Calculated properties

| formula | space group | case | functional | remark | result |
|---|---|---|---|---|---|
| monoclinic Al2Cu2S3Se | C2 | - | DFT (PBEsol) | - | volume per atom 18.8 A^3/atom |
| tetragonal Mo2RhTi3 | P4/mmm | - | rev-vdW-DF2 | - | volume per atom 15.2 A^3/atom |
| tetragonal AgAl5Ti | P4/mmm | - | MS2 | - | calculated electronic band gap 0.00 eV |
| monoclinic AlBGaInP4 | Pm | - | BLYP | - | calculated minimum direct band gap 0.477 eV |
| monoclinic AlInPSb | P21/m | - | DFT-LDA | - | density of states within about 0.2 eV of the Fermi energy 0.297 states/eV per atom |
| Mg4SSe3 | R3m | - | HSEsol | - | calculated minimum direct band gap 3.517 eV |
| Ba2SrWO6 | Fm-3m | on the lattice of Ba2CaWO6 | G0W0+BSE | - | exciton binding energy (lowest direct state) 0.808 eV; refractive index at λ = 589 nm from the Bethe–Salpeter equation 2.186 |
| monoclinic Ag4BaCaS4 | C2/m | - | hybrid DFT (HSE06) | - | softest optical mode frequency at q = 0 (negative if unstable) 42.10 1/cm |
| tetragonal As2BaNiPt | I-4m2 | - | hybrid DFT (HSE06) | - | softest optical mode frequency at q = 0 (negative if unstable) -77.09 1/cm |
| cubic ordered Ba0.75Ca0.25Se | Pm-3m | - | hybrid DFT (HSE06) | doubtful: it includes the strain energy of another functional's geometry | mixing energy relative to BaSe and CaSe in the Fm-3m structure 72.65 meV per atom |
| Cd4Hg2S4TeSe | P1 | +4.5% biaxial strain in the (001) plane | DFT (PBEsol) | - | softest optical mode frequency at q = 0 (negative if unstable) 26.50 1/cm |
| Ga4P3N | P63mc | - | PET-MAD-S 1.6 (machine-learned potential) | - | mixing energy relative to GaN and GaP in the P63mc structure 119.0 meV per atom |
| Mg2Cu6C | Fm-3m | - | DFT (r2SCAN) | - | mass per unit volume 6.613 g cm⁻³; ⟨dNN⟩ 2.130 Å; lattice parameter a 7.628 Å; d_avg (Cu site to first-shell neighbours) 1.968 Å |
| monoclinic AlGaTe3 | Cc | (100) biaxial strain, ε = -2% | DFT (PBEsol) | without LO-TO splitting | highest-frequency Γ mode without LO–TO splitting 337 1/cm |
| trigonal AgCaF6Sc | P3 | - | MVS | - | electron band mass 0.71 mₑ |
| L10 AlMn | - | uniaxial strain ∥ [100]: +1%, transverse dimensions constant | HISS | - | calculated electronic band gap 0.00 eV |
| LiAgAl2S4 | I-4 | - | DFT-LDA | - | electron band mass 0.30 mₑ |
| trigonal PtSSe3Zr | P3m1 | - | HSE06+D3(BJ) | - | ΔEf -1.08 eV per atom |
| orthorhombic KTe | Pbam | - | PET-OMAD-S (machine-learned potential) | - | B0 17 GPa |
| tetragonal Ge2HfNi2 | I4/mmm | - | AM05 | - | volume per atom 14.3 A^3/atom |
| cubic CoGeSi | F-43m | - | hybrid DFT (HSE06) | - | calculated electronic band gap 0.00 eV |
| trigonal Cu2O4ScY | P-3m1 | - | DFT (PBEsol) | - | static relative permittivity 13.8 |
| orthorhombic N4O2Ti3Zr | Amm2 | - | DFT (r2SCAN) | doubtful | electron band mass 0.35 mₑ |
| trigonal Hg4S3Se3Zn2 | P3m1 | - | DFT (PBEsol) | - | C44 15.74 GPa; Hill-averaged Poisson ratio 0.363; speed of sound (longitudinal, polycrystalline) 3.402 km s⁻¹; polycrystalline shear wave velocity 1.580 km s⁻¹; elastic Debye temperature θD 181.5 K |